4H-silicon carbide, Y_Si center, 4H phase, silicon k position, net charge -1 on the defect
functional: DFT (PBEsol)
remark: from a small supercell, whose images affect the defect strongly
distance between Y and its 3 nearest C neighbours: 2.19 Å
harmonic yttrium–carbon stretch constant for the 3 closest carbon atoms: 12.5 eV/Å²
distance between Y and its 4th closest C neighbour: 2.23 Å
bond-stretching force constant k between Y and its 4th closest C atom: 10.7 eV/Å²